Calculated properties

We ran SOGGA11 on CuHgInS$_3$ in P1, triclinic and found that its atomic volume is 24.3 A^3/atom.